Calculated properties

r2SCAN predicts that hexagonal CaRe3B4 (P63/m) has a density of 12.00 g/cc, a formation energy ΔEcp relative to the most competing phases of 167 meV per atom, a cohesive energy of 6.37 eV/atom and a N(EF) of 0.33 per eV per atom.
r2SCAN predicts that monoclinic Cs3RbNi4O8 (Cm) has a formation enthalpy of -1.25 eV/atom.